Calculated properties

Compound  Space group  System  Theory  Remark  Surface energy [J/m²]
wurtzite CdS(101̄0)  -  d_slab = 3.6 Å  PBE+D3(BJ)  doubtful: it includes the strain energy of another functional's geometry  0.41
TiMoPt2Ni2  Cm  (010) surface, 6.8 Å film  r²SCAN  doubtful: it includes the strain energy of another functional's geometry  2.53
SnGe3Te4  Cm  (010) surface, 4.2 Å film  PET-MAD-S 1.6 (machine-learned potential)  -  0.20
monoclinic In₂Al₂N₃P(010)  Cm  d_slab = 7.0 Å  MACE-MPA-0+D3(BJ) (machine-learned potential)  -  1.32
rock salt InN(110)  Fm3̄m  d_slab = 21.4 Å  r²SCAN  -  1.82
B20 PtGa(110)  -  d_slab = 3.5 Å  GGA-PBEsol  -  1.37
monoclinic NbP₂(100)  C2/m  d_slab = 11.6 Å  r²SCAN  -  2.30
delta-Al₃Ni₂(101̄0)  -  d_slab = 3.5 Å  GGA-PBE  -  2.11